Simulation summary

compound  symmetry  case  functional  remark  result
LiO$_3$ (lithium ozonide)  Imm2  (010)-oriented surface, 12.4 Å thin film  LDA  doubtful: it includes the strain energy of another functional's geometry  γ$_{surf}$ 0.62 J/m^2
Nb4O5  P42/nmc  Zr substituting for Nb, 1 in 16  r2SCAN+SOC  doubtful: it includes the strain energy of another functional's geometry  substitutional energy -1.21 eV
Hf$_4$N$_7$Ti$_3$  R3m  -  PBEsol  -  heat of formation -1.87 eV atom⁻¹
Ge3Zr2TiO9  P3  Ga substituting for Ge (site 2 of 3), 1 in 9  r2SCAN+rVV10  -  substitutional energy 0.45 eV
Ag$_3$Al$_4$  R$\bar{3}$m  -  PBEsol  -  N(E) within ~0.2 eV of E$_F$ 0.337 states/eV per atom
CoNiSn4  R-3m  (11-20) surface, 4.3 Å film  r2SCAN+rVV10  -  calculated band gap 0.00 eV
CoFe$_3$Mo$_3$  I4mm  -  PBEsol  -  net spin moment 0.99 μB per atom
CoMnRuV(110) surface  F$\bar{4}$3m  8.2 Å thin film  optB86b-vdW  doubtful  N(E) within ~0.2 eV of E$_F$ 1.056 states/eV per atom; spin polarization near the Fermi level 11.82 %; maximum local spin moment 3.548 μ_B
Na4LiI5  Immm  (100) surface, 8.9 Å film  HLE16  -  IP 6.94 eV
wurtz-stannite CdCu$_2$S$_4$Si  -  cobalt substituting for cadmium, sublattice concentration 1/4  PBEsol  -  substitutional energy 1.15 eV
Ag2GeS2Te  Imm2  (010) surface, 11.9 Å film  r2SCAN+D3(BJ)  -  calculated lowest direct bandgap 0.547 eV
NaO$_6$Pb$_2$Ru(001) surface  P2$_1$/c  16.1 Å thin film  r2SCAN  -  calculated band gap 0.00 eV